DFT results

## Li4Co3WO8 in R-3m
r²SCAN results
magnetic moment: 0.56 μB/atom

## ordered Sn₀.₇₅Ge₀.₂₅O₂ in I4̄2m, +2.4% biaxial strain in the (001) plane
GGA-PBEsol results
lattice constant a: 5.072 Å
lattice constant c: 10.41 Å
density: 6.903 g/cm³
mean distance to the nearest neighbour: 1.963 Å
shortest distance from O to its first shell of neighbours: 1.806 Å
longest distance from O to its first shell of neighbours: 2.189 Å

## HfZr₂SiS₈ in Pmm2
GGA-PBEsol results
density: 4.763 g/cm³
mean distance to the nearest neighbour: 2.530 Å
lattice constant a: 4.582 Å
lattice constant b: 6.148 Å
lattice constant c: 7.988 Å
mean distance from the Si site to its 8 nearest neighbours: 2.584 Å

## AuYSe₂ in P3m1
SevenNet-0 (machine-learned potential) results
remark: doubtful: it relaxed to a cell whose proportions differ from the given one's by over 8%
bulk modulus: 23 GPa

## YSc₂InN₄ in R3m, -0.75% biaxial strain in the (0001) plane
GGA-PBE results
electron effective mass: 0.41 m_e

## Ag₂CuAl in P3m1, at 2.5 GPa
PBEsol+D3(BJ) results
remark: doubtful: the k-mesh, or the interpolation on it, may be too coarse
density of states within about 0.2 eV of the Fermi level: 0.201 states/eV per atom
mean Fermi velocity: 10.38 10⁵ m/s

## FeNiB₂ in Pmc2₁, +2.25% biaxial strain in the (001) plane, other dimensions held
GGA-PBEsol results
energy relative to the unstrained cell: 16.96 meV/atom
mean in-plane stress, positive in tension: 15.11 GPa

## Ti3Sb in Pm-3n
GGA-PBEsol results
formation energy: -0.44 eV/atom

## LiYTe2 in R3m
PET-OMat-S (machine-learned potential) results
volume: 37.6 Å³/atom

## TiMo in Cmmm, -2.4% uniaxial strain along [010]
optB88-vdW results
lowest optical phonon at the zone centre (negative if imaginary): 169.4 cm⁻¹

## Ba₂ZrTiO₆ in Fm3̄m, -2% biaxial strain in the (001) plane
GGA-PBEsol results
volume: 13.1 Å³/atom

## molybdenum ditelluride, atomically thin sheet, -1% biaxial strain in its plane
MS2 results
electron effective mass: 0.52 m_e

## β-silicon nitride, +1% biaxial strain in the (10-10) plane, other dimensions held
PET-MAD-S 1.6 (machine-learned potential) results
energy relative to the unstrained cell: 3.660 meV/atom
mean in-plane stress, positive in tension: 5.503 GPa

## SnPbTe₂ in P4/nmm
GGA-PBEsol results
density: 7.462 g/cm³
mean distance to the nearest neighbour: 3.152 Å
lattice constant a: 4.501 Å
lattice constant c: 12.77 Å
mean distance from the Te site to its 6 nearest neighbours: 3.186 Å

## TlGaSTe in Fmmm
GGA-PBEsol results
density of states within about 0.2 eV of the Fermi level: 0.242 states/eV per atom

## ordered Hg₀.₅Zn₀.₅Se in R3m
r²SCAN results
lowest optical phonon at the zone centre (negative if imaginary): 30.04 cm⁻¹